amorphous ternary oxide containing indium and zinc in a mole ratio of 1 to 2, O atom (bonded to 3 In and 2 Zn; 3.30 Å from the defect) at an O vacancy with one H 2.4 Å away (charge -1; as H on metal; the missing O was bonded to 2 In and 2 Zn; the metals nearest to the vacant site are In at 1.8 Å, Zn at 2.2 Å, In at 2.4 Å, Zn at 2.4 Å and Zn at 3.5 Å); LAK on r2SCAN geometries (remark: such values missed their lab check; a learned potential made the glass; it may ionize in a larger cell; metals trap two of the electrons, and in HSE06 such forms are almost never as stable as charge +1); ¹⁷O quadrupole coupling C_Q (eQV_zz/h) 1.29 MHz
amorphous ternary oxide containing indium and zinc in a mole ratio of 1 to 5, Zn atom (bonded to 4 O; 2.41 Å from the defect) at interstitial H (charge -1; as a hydroxyl; nearest metals Zn at 2.4 Å, Zn at 2.4 Å, Zn at 2.5 Å, Zn at 2.6 Å and Zn at 2.6 Å); DFT (r2SCAN) (remark: such values missed their lab check; a learned potential made the glass; it may ionize in a larger cell; metals trap two of the electrons, and in HSE06 such forms are almost never as stable as charge +1; includes a lasting rearrangement of the glass); zinc-67 quadrupolar coupling C_Q -25.1 MHz; EFG tensor asymmetry 0.88